| Formula | Space group | System | Functional | Remark | Result |
|---|---|---|---|---|---|
| rhombohedral WTa2VC3 | #160 | - | optB88-vdW | doubtful: it includes the strain energy of another functional's geometry | ΔHf -0.5 eV/atom |
| Cd5Zn2S6Se | R3m | -1% uniaxial strain along [0001] | Stillinger-Weber (force field) | - | energy difference ΔE with respect to the unstrained lattice 0.842 meV/atom; longitudinal stress in uniaxial tension (+) or compression (−) -1.139 GPa |